formula	symmetry	case	functional	remark	net spin magnetisation per cell [μB]	maximum spin magnetic moment on a single atom [μB]
cubic CaSiO3 perovskite	Pm-3m	hydrogen replacing oxygen (H_{O}), substitution level 1/24	SCAN	-	1	0.188
wolframite-type ScNbO4	P2/c	cerium replacing scandium (Ce_{Sc}), substitution level 1/4	MVS	-	1.004	0.959
YTl2InBr6	R3	Cd substituting for In, 1 in 4	HSE06	-	1	0.360
CdZn3Se2Te2	Amm2	bismuth replacing tellurium (Bi_{Te}) (next to 2 Cd and 2 Zn), substitution level 1/8	PBEsol	doubtful: the moment doesn't fit the electron count, so bands are partly filled on this k-mesh	0.630	0.126
TlTaF6	R-3	neutral thallium vacancy (V_{Tl}), supercell of 32 atoms	N12	doubtful	0.001	0.000
In2AlPAs2	P1	neutral native arsenic interstitial (As_{i}), supercell of 24 atoms	v2-sregTM	doubtful	0.337	0.055
gamma-TeO2	-	phosphorus replacing oxygen (P_{O}) (next to 1 Te), substitution level 1/16	r2SCAN	-	1	0.529
monoclinic LaVO4	-	titanium replacing lanthanum (Ti_{La}), substitution level 1/4	vdW-DF-C09	-	1	0.401
Y2Sc2GaN5	R3m	manganese replacing scandium (Mn_{Sc}) (site 2 of 2), substitution level 1/6	PBEsol	-	2	2.260
BeCdO2	I-42d	nitrogen replacing oxygen (N_{O}), 12.5% N doping	PBEsol	-	1	0.464
NiO	R-3m	Si substituting for Ni, 1 in 14	PBEsol	doubtful: the moment doesn't fit the electron count, so bands are partly filled on this k-mesh	0.667	1.279
NiPtO3	R-3	chlorine replacing oxygen (Cl_{O}), substitution level 1/24	PBEsol	not the ground state	15	1.448
BaZn2Si2O7	Cmcm	antimony replacing silicon (Sb_{Si}), substitution level 1/4	r2SCAN	-	1	0.221
Cd3Ga2GeO8	Cm	neutral Cd vacancy (site 3 of 3), 28-atom cell	TASK	-	2.001	0.567
perovskite RbCaH3	-	yttrium replacing calcium (Y_{Ca}), 25% Y doping	HSE06	doubtful	0.250	0.042
wolframite-type ScTaO4	-	molybdenum replacing tantalum (Mo_{Ta}), substitution level 1/4	SCAN	-	1	0.810